DFT results

According to r²SCAN+D3(BJ), a 2D slab of Pt3Se4Te2 (Cm) (2L) (remark: doubtful) has an ionization potential (IP) of 4.38 eV.

According to r²SCAN+D4, a sheet of N2S3Cl2 (P21) (3 layers) (remark: doubtful) has an ionization potential (IP) of 5.76 eV.

According to r2SCAN, Se incorporated on the O sublattice in a sheet of LaOAt (1 out of 8) has an ionization potential (IP) of 6.11 eV.

According to LDA, the (11-20) surface of BaPtTeO6 (P312) (10.5 Å film) (remark: doubtful: the cells may differ in a second way, such as a distortion that only some of them made, so their differences needn't come from the stated change) has an ionization potential (IP) of 5.73 eV.